DFT results

| Compound | Space group | Case | Functional | Result |
|---|---|---|---|---|
| Ba$_{3}$Mn$_{2}$As$_{2}$Te$_{2}$ | Pnma, orthorhombic | (001) surface | r2SCAN+rVV10 | γ$_{surf}$ 0.6 J/m2 |
| Bi$_{2}$Po$_{2}$Te | R3m, rhombohedral | - | r2SCAN+rVV10 | incompressibility 32 GPa |
| NaClF$_{2}$ | R$\bar{3}$m, rhombohedral | - | G₀W₀@HSE06 | minimum direct G0W0 band gap (HSE06 starting point) 7.54 eV; E$_{g}$^dir − E$_{g}$ (HSE06+G0W0) 0.10 eV |
| NiTh5N4 | Cmcm | (010) surface, no spin | r2SCAN meta-GGA | γ$_{surf}$ 1.0 J/m2 |